Compound, Space group, Functional, Remark, Formation enthalpy [eV per atom], experiment
IrV₂, #139, RPA@PBEsol, doubtful: it includes the strain energy of another functional's geometry, -0.40, -
Pb₅SSe₄, #87, PET-OMat-S (machine-learned potential), -, -0.56, -
CdInSSb, #160, r2SCAN meta-GGA, -, -0.47, -
NiP₂PdZr₄, #6, PET-OMat-S (machine-learned potential), -, -0.99, -
Cu3Al, P63/mmc, MS-PBEl, -, -0.23, "Cu3Al (phase not stated): formation enthalpy -16.8 kcal/mol, or -0.182 eV/atom (298 K)"
Ti3NbSiC2, Cmcm, PET-MAD-S 1.6 (machine-learned potential), -, -0.90, -
CuNaNiSe₂, #8, SOGGA11, doubtful: it includes the strain energy of another functional's geometry, -0.43, -
Cu3Si2GeP6, C2, SevenNet-l3i5 (machine-learned potential), -, -0.14, -
CuAlTe2, R3m, AM05, -, -0.13, -
Ni2W2Si3Ge, P4mm, RPA@r²SCAN, -, 0.08, -
Al₅Cr₂TaTi, #8, PET-OMat-S (machine-learned potential), -, -0.15, -
La₄PSeTe₂, #10, HSE06 hybrid DFT, -, -1.97, -
Cl₄FK₂V, #123, r2SCAN meta-GGA, -, -2.24, -
Bi₂Sr₃, #167, HSE06 hybrid DFT, doubtful: it includes the strain energy of another functional's geometry, -0.97, -
CsF₆GaHg, #149, OFR2, -, -2.29, -
Mo4Pd3Pt, Fmm2, AM05, doubtful: it includes the strain energy of another functional's geometry, -0.12, -